At the DFT (PBE) level, a (110) slab of cubic Mg2Si (t_film = 6.7 Å) shows an electron work function of 4.07 eV.
According to DFT (PBE), a (001) slab of W2MoSi6 [Immm, no. 71] (t_film = 4.8 Å) has an electron work function of 4.99 eV.
According to DFT (PBE), a (001) slab of bcc Fe (t_film = 4.3 Å) has an electron work function of 3.83 eV. When it is measured, the work function is 4.68 eV (bcc, single crystal, (001) face).
According to DFT (PBE), a (010) slab of FeTeS [Pmn21, no. 31] (t_film = 19.4 Å) (remark: doubtful) has an electron work function of 4.98 eV.